DFT-PBEsol predicts that trigonal VMn$_3$Ga$_2$C$_2$ (No. 156) has a transverse wave speed c$_T$ in a polycrystalline solid of 3.922 km s⁻¹ and a θ$_D$^el of 585.2 K.
PET-OMAD-S (machine-learned potential) gives orthorhombic ordered BaRh$_2$GeAs$_{0.5}$P$_{0.5}$ (No. 38) a transverse wave speed c$_T$ in a polycrystalline solid of 2.332 km s⁻¹ and a θ$_D$^el of 282.8 K.
DFT-PBEsol gives Li2CdSiSe2STe (Cm) a transverse wave speed c$_T$ in a polycrystalline solid of 1.898 km s⁻¹ and a θ$_D$^el of 220.1 K.
PET-OMAD-S (machine-learned potential) gives triclinic ordered Ge$_{0.5}$SiSn$_{0.5}$PbC$_2$ (No. 1) a transverse wave speed c$_T$ in a polycrystalline solid of 3.113 km s⁻¹ and a θ$_D$^el of 407.7 K.
PET-OMAD-S (machine-learned potential) predicts that monoclinic Sr$_2$TlInCl$_2$Br$_4$ (No. 6) has a transverse wave speed c$_T$ in a polycrystalline solid of 1.194 km s⁻¹ and a θ$_D$^el of 124.1 K.
DFT-r2SCAN predicts that orthorhombic Pd$_3$PtS$_4$ (No. 69) has a transverse wave speed c$_T$ in a polycrystalline solid of 1.863 km s⁻¹ and a θ$_D$^el of 236.2 K.
DFT-PBEsol gives tetragonal MnNb$_2$Rh$_3$ (No. 123) (remark: not the ground state) a transverse wave speed c$_T$ in a polycrystalline solid of 2.850 km s⁻¹ and a θ$_D$^el of 388.8 K.
DFT-PBEsol gives RbK3I4Br2Cl2 (P1) a transverse wave speed c$_T$ in a polycrystalline solid of 1.143 km s⁻¹ and a θ$_D$^el of 112.4 K.
DFT-r2SCAN gives monoclinic MgBeSe$_2$ (No. 8) a transverse wave speed c$_T$ in a polycrystalline solid of 2.819 km s⁻¹ and a θ$_D$^el of 337.8 K.
PET-OMAD-S (machine-learned potential) predicts that monoclinic ordered SrMgSi$_{0.25}$Ge$_{0.75}$ (No. 6) has a transverse wave speed c$_T$ in a polycrystalline solid of 2.887 km s⁻¹ and a θ$_D$^el of 324.1 K.
DFT-PBEsol predicts that monoclinic Sr$_2$Bi$_2$S$_5$ (No. 12) has a transverse wave speed c$_T$ in a polycrystalline solid of 1.927 km s⁻¹ and a θ$_D$^el of 212.9 K.
DFT-r2SCAN gives monoclinic MgBe$_2$Te$_3$ (No. 9) a transverse wave speed c$_T$ in a polycrystalline solid of 2.464 km s⁻¹ and a θ$_D$^el of 275.5 K.